compound & space group & case & functional & remark & result \\
\hline
V₈GaC₄ & P1̄ & neutral vacant vanadium site (Va(V)) (site 2 of 4), 26-atom host supercell & DFT (LDA) & - & mean density of states in a window of roughly ±0.4 eV centred on E_F 0.692 states/eV per atom \\
PdCu₅(100) & Cmmm & 7.3 Å thick film & DFT-HSE06 & - & calculated energy gap 0.00 eV \\
Ti₅ReMo₂ & Pmm2 & - & DFT-HSE06 & - & formation energy from the elements -0.10 eV per atom \\
LaScAgGa(110) & F4̄3m & 7.6 Å thick film & DFT-r2SCAN & - & surface formation energy 0.99 J/m^2 \\
Mg2ZnO3 & Cmmm & In substituting for Mg (site 1 of 3), 1 in 16 & DFT-r2SCAN & - & unit-cell edge length a 4.267 Å; lattice parameter b 12.83 Å; c-axis length 4.265 Å; ⟨d_NN⟩ (dopant site, 6-fold coordination) 2.189 Å; relative variation of the volume per atom 2.958 % \\
YHfP2 & - & (11-20) film, about 8 Å thick (on the ordered crystal's own axes), with Dy for the outermost Y & DFT-PBEsol & - & average nearest-neighbor distance 2.567 Å; thickness between the outermost atoms 5.960 Å; separation between a replacement atom and the closest atom in the rest of the thin film 2.734 Å \\
Al2NP & Pmn21 & neutral P-on-Al antisite (4-fold site), 32-atom cell & PBE0-1/3 & - & calculated widest DOS gap near the Fermi level E_F 2.692 eV; calculated highest occupied to lowest unoccupied eigenvalue gap 2.692 eV \\
MgSc3In2 & P4/mmm & (110) surface, 7.5 Å film & DFT-HSE06 & - & work function 4.03 eV \\
In5NAs3Sb & R3m & Si substituting for Sb, 1 in 4 & HSEsol & doubtful & mean density of states in a window of roughly ±0.4 eV centred on E_F 0.089 states/eV per atom \\
NiCo₂Ge₂(112̄0) & P6̄m2 & 7.7 Å thick film & r²SCAN+rVV10 & not the ground state & surface formation energy 1.72 J/m^2 \\
SrTi₄O₈ & R3̄m & - & DFT-HSE06 & - & mean density of states in a window of roughly ±0.4 eV centred on E_F 0.292 states/eV per atom \\
IrRh₂Ni₂Al₅(112̄0) & R3m & 8.3 Å thick film & PET-OMat-S (machine-learned potential) & - & surface formation energy 1.57 J/m^2 \\